an As vacancy with added 2 F near the interface of Al2O3 on Ga-terminated GaAs(001) (1.7 Å into the GaAs from interface 1, the upper cation-terminated (001) face of GaAs against Al2O3) was studied in TASK (remark: one site in one model; a metastable level in HSE06; the same calculation in HSE06 missed its lab check), where its transition level above valence band of GaAs (+1/0) equals 0.80 eV and its transition level above valence band of GaAs (0/-1) equals 0.50 eV.